Simulation summary

ωB97M-V/C-PCM//B3LYP-D4 run on aqueous cleavage of the Ge-Ge bond of Ge(OGeH3)(GeH3)2-GeH3 (a cluster model of germanium under its native oxide) by HF, 3 further explicit waters, etchant at 1 mol/L, direct path with no adduct (remark: this method missed its lab check) finished: Gibbs free energy of association of the separated reactants into the reactant complex at 25 °C = 28.8 kJ/mol, ΔG(TS1) vs. separated reactants (Ge-F forms, Ge-Ge breaks, H transfer, 25 °C) = 159.5 kJ/mol, relative Gibbs energy ΔG of the intermediate (bond cleaved, incoming group bound to the central atom, 25 °C, separated reactants as zero) = 143.0 kJ/mol, G(product complex) − G(separated reactants) at 25 °C = 18.6 kJ/mol
a collision-limit estimate on ωB97M(2)//PBE0-D3(BJ) run on the gas-phase reaction Fe(CO)4(CNMe) → Fe(CO)4 + CNMe, CNMe: methyl isocyanide (remark: not checked against measurements; far from the other functionals; a ground state's spin is unsure) finished: upper-limit estimate of log10(k_∞ / s⁻¹) at T = 400 °C = -2.5
r2SCAN run on In-Ga-Zn oxide (amorphous, 3:1:1 metal atomic ratio), In atom (bonded to 6 O; 3.54 Å from the defect) at an O vacancy holding one H (charge -1; as H on metal; the missing O was bonded to 3 In and 1 Zn; nearest metals In at 2.0 Å, Zn at 2.2 Å, In at 2.3 Å, In at 2.3 Å and Ga at 3.0 Å) (remark: not checked against measurements; a learned potential made the glass; it may ionize in a larger cell; metals trap two of the electrons, and in HSE06 such forms are almost never as stable as charge +1; includes a lasting rearrangement of the glass; without the cell's charged background, about 0.2 eV higher per unit of positive charge; with the core hole its sign may differ) finished: In 1s BE shift (initial state only) vs. mean In BE of the defect-free film = 0.12 eV, initial-state In 1s core-level shift (CLS) from the same atom's binding energy in the pristine structure = -0.26 eV
r2SCAN on HSE06 geometries run on rutile GeO2 in P42/mnm, Fe on Ge's site, charge -1, spin 5/2, about D2h symmetry, nucleus: Ge with 6 O at 1.84 to 1.93 Å, 2.87 Å from the atom with the most spin, mean of 2 alike finished: ⁷³Ge quadrupolar coupling constant = -23.4 MHz, spin-up minus spin-down electron count in the atom's Voronoi cell = 0.004 electrons